Al<sub>2</sub>CS (I-42d), C self-interstitial by r2SCAN with HSE06 band edges (remark: further charges may be stable) => unpaired electron count at charge +2 0.00, unpaired electron count at charge +1 1
YGG (Y<sub>3</sub>Ga<sub>5</sub>O<sub>12</sub>), O vacancy by r2SCAN with HSE06 band edges (remark: further charges may be stable) => unpaired electron count at charge +2 0.00, unpaired electron count at charge +1 1, unpaired electron count at charge 0 0.00
BeZnSi<sub>2</sub>P<sub>4</sub> (I-4), substitutional O impurity at the P site by r2SCAN with HSE06 band edges => unpaired electron count at charge +1 0.00, unpaired electron count at charge 0 1, unpaired electron count at charge -1 0.00
beta-PtO<sub>2</sub> (Pnnm), Cu interstitial by r2SCAN with HSE06 band edges => unpaired electron count at charge +2 1, unpaired electron count at charge +1 0.00, unpaired electron count at charge 0 1
Ba<sub>2</sub>GeO<sub>4</sub> (P2<sub>1</sub>/c), Ge vacancy by r2SCAN with HSE06 band edges (remark: further charges may be stable) => unpaired electron count at charge +3 1, unpaired electron count at charge +2 0.00, unpaired electron count at charge +1 1, unpaired electron count at charge 0 0.00, unpaired electron count at charge -2 0.00, unpaired electron count at charge -3 1
triclinic Mg<sub>2</sub>V<sub>2</sub>O<sub>7</sub>, substitutional Al impurity at the Mg site, site 2i at 0.01 0.29 0.08 by r2SCAN with HSE06 band edges (remark: further charges may be stable) => unpaired electron count at charge +1 0.00, unpaired electron count at charge 0 1
α-MgSO<sub>4</sub>, substitutional Li impurity at the Mg site by r2SCAN with HSE06 band edges (remark: further charges may be stable) => unpaired electron count at charge 0 1, unpaired electron count at charge -1 0.00
γ-BiB<sub>3</sub>O<sub>6</sub> (P2<sub>1</sub>/c), substitutional Cl impurity at the O site, site 4e at 0.23 0.58 0.94 by r2SCAN with HSE06 band edges (remark: further charges may be stable) => unpaired electron count at charge +1 0.00, unpaired electron count at charge 0 1